DFT (PBEsol) predicts that Ni3RuGeSi (space group Pmn21) has an average bond length from Ru to its 13 closest atoms of 2.622 Å.